Calculated properties

[harmonic transition-state theory on RPBE//rev-vdW-DF2] reaction of adsorbed Zn(C2H5)2 with adsorbed MoO2I2 to form adsorbed Zn(C2H5)2I and MoO2I on Mo(110) (remark: only an estimate, as no saddle converged; a reactant or product has no intact minimum): log10 of the forward rate constant in s⁻¹ (200 °C, per site at unit coverages) = -2.3, log10 of the forward rate constant in s⁻¹ (300 °C, per site at unit coverages) = 0.2, log10 of the forward rate constant in s⁻¹ (400 °C, per site at unit coverages) = 1.9
[harmonic transition-state theory on optB88-vdW//rev-vdW-DF2] CCN(ads) → C2(ads) + N(ads) on Si-terminated IrSi(011) (axes b < a < c) (remark: the same calculation in rev-vdW-DF2 missed its lab check on barriers; a much lower path may exist): log10 of the forward rate constant in s⁻¹ (200 °C) = -15.6, log10 of the forward rate constant in s⁻¹ (300 °C) = -10.7, log10 of the forward rate constant in s⁻¹ (400 °C) = -7.1, log10 of the backward rate constant in s⁻¹ (300 °C, per site at unit coverages) = 0.6
[harmonic transition-state theory on RPBE//rev-vdW-DF2] the reaction Co(acac)* → Co(CH3C(O)CHC(CH2)O)* + H* on Co(0001), acac: acetylacetonate: log10 of the forward rate constant in s⁻¹ (200 °C) = 10.4, log10 of the forward rate constant in s⁻¹ (300 °C) = 10.9, log10 of the forward rate constant in s⁻¹ (400 °C) = 11.2, log10 of the backward rate constant in s⁻¹ (300 °C, per site at unit coverages) = 9.5
[harmonic transition-state theory on optB88-vdW//rev-vdW-DF2] dissociation of adsorbed SiBrCl2 into adsorbed SiBrCl and Cl on Si/Ti-terminated C54 TiSi2(131) (a < b < c setting) (remark: the same calculation in rev-vdW-DF2 missed its lab check on barriers): log10 of the forward rate constant in s⁻¹ (200 °C) = 10.9, log10 of the forward rate constant in s⁻¹ (300 °C) = 11.1, log10 of the forward rate constant in s⁻¹ (400 °C) = 11.4, log10 of the backward rate constant in s⁻¹ (300 °C, per site at unit coverages) = 0.9
[harmonic transition-state theory on r2SCAN+rVV10//rev-vdW-DF2] breakdown of P2 already adsorbed on mixed aluminum/rhodium-terminated RhAl(110) into 2 adsorbed phosphorus atoms (remark: the same calculation in rev-vdW-DF2 missed its lab check on barriers; an adsorbate's atoms are at most weakly bonded to each other): log10 of the forward rate constant in s⁻¹ (200 °C) = 4.2, log10 of the forward rate constant in s⁻¹ (300 °C) = 5.7, log10 of the forward rate constant in s⁻¹ (400 °C) = 6.7
[harmonic transition-state theory on optB88-vdW//rev-vdW-DF2] SiCl3N(C(CH3)(NCH3))(CH3)* → Me-amd* + SiCl3* on the Co/Si-terminated CoSi(100) surface, Me-amd: N,N'-dimethylacetamidinate (remark: the same calculation in rev-vdW-DF2 missed its lab check on barriers; a lower, chelated state may have been missed; DFT didn't follow the whole path): log10 of the forward rate constant in s⁻¹ (200 °C) = 9.4, log10 of the forward rate constant in s⁻¹ (300 °C) = 9.9, log10 of the forward rate constant in s⁻¹ (400 °C) = 10.2
[harmonic transition-state theory on rev-vdW-DF2] the reaction SiHF* → SiH* + F* on Ni-terminated δ-Ni2Si(100) (axes b < a < c) (remark: this method missed its lab check on barriers): log10 of the forward rate constant in s⁻¹ (200 °C) = -1.7, log10 of the forward rate constant in s⁻¹ (300 °C) = 0.8, log10 of the forward rate constant in s⁻¹ (400 °C) = 2.6, log10 of the backward rate constant in s⁻¹ (300 °C, per site at unit coverages) = 6.4
[harmonic transition-state theory on rev-vdW-DF2] step Ti(C2H5)I3* + H* → TiI3* + C2H6* on the Al-terminated γ-TiAl(110) surface (remark: this method missed its lab check on barriers; a much lower path may exist): log10 of the forward rate constant in s⁻¹ (200 °C, per site at unit coverages) = -2.1, log10 of the forward rate constant in s⁻¹ (300 °C, per site at unit coverages) = 0.6, log10 of the forward rate constant in s⁻¹ (400 °C, per site at unit coverages) = 2.5, log10 of the backward rate constant in s⁻¹ (300 °C, per site at unit coverages) = -1.7
[harmonic transition-state theory on rev-vdW-DF2] cleavage of hydrogen from surface-bound CH3CCH, with CH3CC and H both staying adsorbed, on Al3Ti(110) terminated by aluminum (remark: this method missed its lab check on barriers): log10 of the forward rate constant in s⁻¹ (200 °C) = 5.2, log10 of the forward rate constant in s⁻¹ (300 °C) = 6.8, log10 of the forward rate constant in s⁻¹ (400 °C) = 7.9, log10 of the backward rate constant in s⁻¹ (300 °C, per site at unit coverages) = 10.4, log10 of the reaction probability per collision from the gas (300 °C) = 0.0
[harmonic transition-state theory on r2SCAN+rVV10//rev-vdW-DF2] the reaction cyclo[C(CH2CH3)(SiH3)CHCHCHCH]* → (EtCp)* + SiH3* on Si-terminated CoSi2(111) (remark: the same calculation in rev-vdW-DF2 missed its lab check on barriers): log10 of the forward rate constant in s⁻¹ (200 °C) = 5.3, log10 of the forward rate constant in s⁻¹ (300 °C) = 6.5, log10 of the forward rate constant in s⁻¹ (400 °C) = 7.4, log10 of the backward rate constant in s⁻¹ (300 °C, per site at unit coverages) = -7.0, log10 of the reaction probability per collision from the gas (300 °C) = -5.6
[harmonic transition-state theory on RPBE//rev-vdW-DF2] elementary step MoF5* + SiCl3* → MoF4* + SiCl3F* on Si-terminated tetragonal MoSi2(112) (remark: a lower path, on which other bonds change too, may exist; further bonds break past the saddle): log10 of the forward rate constant in s⁻¹ (200 °C, per site at unit coverages) = -1.2, log10 of the forward rate constant in s⁻¹ (300 °C, per site at unit coverages) = 1.2, log10 of the forward rate constant in s⁻¹ (400 °C, per site at unit coverages) = 2.9, log10 of the backward rate constant in s⁻¹ (300 °C, per site at unit coverages) = 1.2
[harmonic transition-state theory on RPBE//rev-vdW-DF2] surface reaction C2H6(ads) → 2 CH3(ads) on Ru/Si-terminated RuSi(110) (CsCl structure) (remark: the reactant is unbound in this method, so this means little): log10 of the forward rate constant in s⁻¹ (200 °C) = -19.6, log10 of the forward rate constant in s⁻¹ (300 °C) = -14.3, log10 of the forward rate constant in s⁻¹ (400 °C) = -10.5
[harmonic transition-state theory on rev-vdW-DF2] reaction Ir(MeCp)* → Ir* + (MeCp)* on Ir(211) (remark: this method missed its lab check on barriers; DFT didn't follow the whole path; the saddle is mainly another motion than the bond's breaking): log10 of the forward rate constant in s⁻¹ (200 °C) = -0.8, log10 of the forward rate constant in s⁻¹ (300 °C) = 1.6, log10 of the forward rate constant in s⁻¹ (400 °C) = 3.3, log10 of the backward rate constant in s⁻¹ (300 °C, per site at unit coverages) = 2.1
[harmonic transition-state theory on RPBE//rev-vdW-DF2] splitting of adsorbed SiH2Br into adsorbed SiHBr and one hydrogen adatom on the silicon-terminated (210) face of TiSi (axis lengths b < c < a): log10 of the forward rate constant in s⁻¹ (200 °C) = 9.9, log10 of the forward rate constant in s⁻¹ (300 °C) = 10.5, log10 of the forward rate constant in s⁻¹ (400 °C) = 10.9, log10 of the backward rate constant in s⁻¹ (300 °C, per site at unit coverages) = 12.2
[harmonic transition-state theory on optB88-vdW//rev-vdW-DF2] BHCl2* → BHCl* + Cl* on Cu(111) (remark: the same calculation in rev-vdW-DF2 missed its lab check on barriers): log10 of the forward rate constant in s⁻¹ (200 °C) = 10.6, log10 of the forward rate constant in s⁻¹ (300 °C) = 11.0, log10 of the forward rate constant in s⁻¹ (400 °C) = 11.3, log10 of the backward rate constant in s⁻¹ (300 °C, per site at unit coverages) = 9.8, log10 of the reaction probability per collision from the gas (300 °C) = -0.5
[harmonic transition-state theory on rev-vdW-DF2] H-loss step CH3CH2CHC* → CH3CHCHC* + H* on the ScSi(010) slab (Sc/Si-terminated, bulk cell edges c < a < b) (remark: this method missed its lab check on barriers; the program warned about an electronic state): log10 of the forward rate constant in s⁻¹ (200 °C) = 5.6, log10 of the forward rate constant in s⁻¹ (300 °C) = 6.9, log10 of the forward rate constant in s⁻¹ (400 °C) = 7.9, log10 of the backward rate constant in s⁻¹ (300 °C, per site at unit coverages) = 5.3
[harmonic transition-state theory on rev-vdW-DF2] the reaction Al(CH3)3Br* → Al(CH3)2Br* + CH3* on Al/Sc-terminated Al3Sc(111) (remark: this method missed its lab check on barriers; an adsorbate has partly split; an earlier saddle may be higher): log10 of the forward rate constant in s⁻¹ (200 °C) = 8.5, log10 of the forward rate constant in s⁻¹ (300 °C) = 9.0, log10 of the forward rate constant in s⁻¹ (400 °C) = 9.4
[harmonic transition-state theory on optB88-vdW//rev-vdW-DF2] the reaction cyclo[CH(O)CHCHCHCH]* + O* → cyclo[CCH(O)CHCHCH]* + OH* on Ru(10-15) (remark: the same calculation in rev-vdW-DF2 missed its lab check on barriers): log10 of the forward rate constant in s⁻¹ (200 °C, per site at unit coverages) = -3.6, log10 of the forward rate constant in s⁻¹ (300 °C, per site at unit coverages) = -0.6, log10 of the forward rate constant in s⁻¹ (400 °C, per site at unit coverages) = 1.4, log10 of the backward rate constant in s⁻¹ (300 °C, per site at unit coverages) = 2.1
[harmonic transition-state theory on RPBE//rev-vdW-DF2] elementary step CHNCC* → CCNC* + H* at the Al/Co-terminated (110) surface of CoAl (remark: the program warned about an electronic state): log10 of the forward rate constant in s⁻¹ (200 °C) = 9.6, log10 of the forward rate constant in s⁻¹ (300 °C) = 10.3, log10 of the forward rate constant in s⁻¹ (400 °C) = 10.9, log10 of the backward rate constant in s⁻¹ (300 °C, per site at unit coverages) = 6.9
[harmonic transition-state theory on optB88-vdW//rev-vdW-DF2] loss of one N atom from adsorbed CH3CH(CH3)NC(CH3)N to the surface, forming CH3CH(CH3)NCCH3* and N*, on Al-terminated CuAl2(001) (θ phase) (remark: the same calculation in rev-vdW-DF2 missed its lab check on barriers): log10 of the forward rate constant in s⁻¹ (200 °C) = 3.8, log10 of the forward rate constant in s⁻¹ (300 °C) = 5.3, log10 of the forward rate constant in s⁻¹ (400 °C) = 6.3, log10 of the backward rate constant in s⁻¹ (300 °C, per site at unit coverages) = 4.9
[harmonic transition-state theory on r2SCAN+rVV10//rev-vdW-DF2] CH3N(CH3)CH2CN(CH3)CH3* fragmentation step giving CH3N(CH3)CCH2* + N(CH3)2* on a NiAl(110) slab with an Al/Ni mixed termination (remark: the same calculation in rev-vdW-DF2 missed its lab check on barriers): log10 of the forward rate constant in s⁻¹ (200 °C) = 7.2, log10 of the forward rate constant in s⁻¹ (300 °C) = 8.5, log10 of the forward rate constant in s⁻¹ (400 °C) = 9.4, log10 of the backward rate constant in s⁻¹ (300 °C, per site at unit coverages) = 5.5
[harmonic transition-state theory on r2SCAN+rVV10//rev-vdW-DF2] CHNH2* fragmentation step giving NH2* + CH* on a TiN(100) slab with an N/Ti mixed termination (remark: the same calculation in rev-vdW-DF2 missed its lab check on barriers): log10 of the forward rate constant in s⁻¹ (200 °C) = 4.4, log10 of the forward rate constant in s⁻¹ (300 °C) = 6.0, log10 of the forward rate constant in s⁻¹ (400 °C) = 7.2, log10 of the backward rate constant in s⁻¹ (300 °C, per site at unit coverages) = 4.4
[harmonic transition-state theory on r2SCAN+rVV10//rev-vdW-DF2] CH3CH(CH3)OH* → CH3CH(CH2)OH* + H* on W(110) (remark: the same calculation in rev-vdW-DF2 missed its lab check on barriers): log10 of the forward rate constant in s⁻¹ (200 °C) = 6.4, log10 of the forward rate constant in s⁻¹ (300 °C) = 7.4, log10 of the forward rate constant in s⁻¹ (400 °C) = 8.1, log10 of the backward rate constant in s⁻¹ (300 °C, per site at unit coverages) = 0.6, log10 of the reaction probability per collision from the gas (300 °C) = 0.0
[harmonic transition-state theory on rev-vdW-DF2] conversion of adsorbed C2H4 and adsorbed oxygen into adsorbed CH2CH and adsorbed OH on Rh(211) (remark: this method missed its lab check on barriers): log10 of the forward rate constant in s⁻¹ (200 °C, per site at unit coverages) = 1.2, log10 of the forward rate constant in s⁻¹ (300 °C, per site at unit coverages) = 3.1, log10 of the forward rate constant in s⁻¹ (400 °C, per site at unit coverages) = 4.5, log10 of the backward rate constant in s⁻¹ (300 °C, per site at unit coverages) = 2.1
[harmonic transition-state theory on r2SCAN+rVV10//rev-vdW-DF2] the reaction cyclo[C(CH2CH3)(SiH3)CHCHCHCH]* → (EtCp)* + SiH3* on Si-terminated NiSi2(111) (remark: the same calculation in rev-vdW-DF2 missed its lab check on barriers): log10 of the forward rate constant in s⁻¹ (200 °C) = 4.6, log10 of the forward rate constant in s⁻¹ (300 °C) = 6.2, log10 of the forward rate constant in s⁻¹ (400 °C) = 7.3, log10 of the backward rate constant in s⁻¹ (300 °C, per site at unit coverages) = -4.2, log10 of the reaction probability per collision from the gas (300 °C) = -4.3
[harmonic transition-state theory on RPBE//rev-vdW-DF2] H* + RuF2* → HF* + RuF* on Al-terminated RuAl(100) (remark: only an estimate, as no saddle converged): log10 of the forward rate constant in s⁻¹ (200 °C, per site at unit coverages) = -2.0, log10 of the forward rate constant in s⁻¹ (300 °C, per site at unit coverages) = 0.8, log10 of the forward rate constant in s⁻¹ (400 °C, per site at unit coverages) = 2.8, log10 of the backward rate constant in s⁻¹ (300 °C, per site at unit coverages) = 9.8
[harmonic transition-state theory on RPBE//rev-vdW-DF2] NH3* + O* → NH2* + OH* step on the (111) surface of NiSi with mixed Ni/Si termination: log10 of the forward rate constant in s⁻¹ (200 °C, per site at unit coverages) = 6.7, log10 of the forward rate constant in s⁻¹ (300 °C, per site at unit coverages) = 7.7, log10 of the forward rate constant in s⁻¹ (400 °C, per site at unit coverages) = 8.3, log10 of the backward rate constant in s⁻¹ (300 °C, per site at unit coverages) = 4.6
[harmonic transition-state theory on r2SCAN+rVV10//rev-vdW-DF2] C–H bond scission in adsorbed ethylcyclopentadienyl to give cyclo[C(CHCH3)CHCHCHCH]* + H* on Ni(111) (remark: the same calculation in rev-vdW-DF2 missed its lab check on barriers): log10 of the forward rate constant in s⁻¹ (200 °C) = 10.3, log10 of the forward rate constant in s⁻¹ (300 °C) = 10.7, log10 of the forward rate constant in s⁻¹ (400 °C) = 11.0, log10 of the backward rate constant in s⁻¹ (300 °C, per site at unit coverages) = 7.7
[harmonic transition-state theory on rev-vdW-DF2] elementary step Ta(CH3O)3N* → Ta(CH3O)3* + N* over the nitrogen-terminated (10-11) facet of ε-phase TaN (remark: this method missed its lab check on barriers; the saddle is mainly another motion than the bond's breaking): log10 of the forward rate constant in s⁻¹ (200 °C) = -7.3, log10 of the forward rate constant in s⁻¹ (300 °C) = -3.8, log10 of the forward rate constant in s⁻¹ (400 °C) = -1.4, log10 of the backward rate constant in s⁻¹ (300 °C, per site at unit coverages) = 3.4